Computed values

| compound | symmetry | case | theory | remark | result |
|---|---|---|---|---|---|
| Fe2Co3Ge | P-3m1 | -3% uniaxial strain along [0001], other dimensions held | MS-PBEl | - | density of states within about 0.2 eV of the Fermi energy 0.424 states/eV per atom; near-E<sub>F</sub> spin polarization -22.75 %; maximum local spin moment 2.950 Bohr magnetons |
| YTlGeI<sub>6</sub> | No. 149 | - | BLYP | - | heat of formation -1.1 eV per atom |
| RbCs<sub>2</sub>OCl | No. 127 | - | DFT-LDA | - | heat of formation -1.6 eV per atom |
| ordered Mg<sub>0.2</sub>Cd<sub>0.6</sub>Hg<sub>0.2</sub>Se | No. 160 | - | optB88-vdW | doubtful: it includes the strain energy of another functional's geometry | heat of formation -0.6 eV per atom |
| BeCdSe<sub>2</sub> | No. 122 | - | r2SCAN+D4 | - | orientationally averaged electronic relative permittivity ε<sub>r</sub>,∞ 6.155; static refractive index n(0) averaged over directions 2.481; birefringence (n<sub>e</sub> − n<sub>o</sub>) -0.092 |
| Ba<sub>3</sub>Lu<sub>2</sub>O<sub>7</sub> | No. 139 | under 3 GPa pressure | HSE06 hybrid DFT | - | theoretical band gap E<sub>g</sub> 0.0 eV |
| Pt<sub>4</sub>Ag | No. 12 | - | r2SCAN meta-GGA | - | volume per atom 16 Å3/atom |
| cubic perovskite strontium metasilicate | - | -1.5% [110] uniaxial strain | HSE06 hybrid DFT | - | theoretical band gap E<sub>g</sub> 4.7 eV |
| CaScP | P4/nmm | - | r2SCAN+rVV10 | - | volume per atom 22 Å3/atom |
| RbAu<sub>2</sub>PSe<sub>4</sub> | No. 23 | under 1.5 GPa pressure | HISS | - | lowest zone-center optical phonon frequency (negative if imaginary) 18.57 cm⁻¹ |
| MoSSe | No. 62 | - | DFT (PBEsol) | - | elastic Debye temperature θ<sub>D</sub> 423.6 K |
| W3Ti | Pm-3n | - | PET-OMAD-S (machine-learned potential) | - | heat of formation 0.0 eV per atom |
| ScAlGa | No. 139 | - | PET-OMat-S (machine-learned potential) | - | second-order elastic constant C<sub>44</sub> 26.72 GPa; Poisson's ratio (Voigt–Reuss–Hill average) 0.290; longitudinal sound speed in the polycrystalline material 5.662 km s⁻¹; transverse acoustic velocity v<sub>T</sub> in polycrystalline form 3.081 km s⁻¹; elastic Debye temperature θ<sub>D</sub> 386.5 K |
| Ti<sub>4</sub>W | No. 166 | - | r2SCAN+SOC | - | heat of formation 0.1 eV per atom |
| MgPt<sub>6</sub>Sn | No. 123 | - | DFT-LDA | - | density of states within about 0.2 eV of the Fermi energy 0.665 states/eV per atom |
| SrPdSb | P-6m2 | +2% uniaxial strain along [1-100] | HSE06 hybrid DFT | - | lowest zone-center optical phonon frequency (negative if imaginary) 81.92 cm⁻¹ |
| PbGe<sub>9</sub> | No. 8 | - | r2SCAN meta-GGA | - | density of states within about 0.2 eV of the Fermi energy 0.031 states/eV per atom |
| ordered Sn<sub>0.125</sub>Ge<sub>0.125</sub>Si<sub>0.75</sub> | No. 111 | (001) biaxial strain, ε = -2.4% | WC | - | theoretical band gap E<sub>g</sub> 0.0 eV |
| InGa4P3As2 | R3m | - | PBE0 | - | volume per atom 22 Å3/atom |
| PbSc<sub>2</sub>HfO<sub>6</sub> | No. 146 | - | DFT (PBEsol) | - | second-order elastic constant C<sub>33</sub> 200.0 GPa; second-order elastic constant C<sub>44</sub> 57.69 GPa; Poisson's ratio (Voigt–Reuss–Hill average) 0.318; longitudinal sound speed in the polycrystalline material 5.640 km s⁻¹; transverse acoustic velocity v<sub>T</sub> in polycrystalline form 2.911 km s⁻¹; elastic Debye temperature θ<sub>D</sub> 414.4 K |
| lead sesquioxide | No. 14 | under 8 GPa pressure | r2SCAN50 | - | theoretical band gap E<sub>g</sub> 4.4 eV |
| ordered Mg<sub>0.8</sub>Zn<sub>0.2</sub>O | No. 71 | - | r2SCAN meta-GGA | - | volume per atom 9 Å3/atom |
| SrAgP | No. 187 | - | HSE06 hybrid DFT | - | theoretical band gap E<sub>g</sub> 0.0 eV |
| WRuAg<sub>2</sub> | No. 63 | - | DFT (PBEsol) | - | heat of formation 0.5 eV per atom |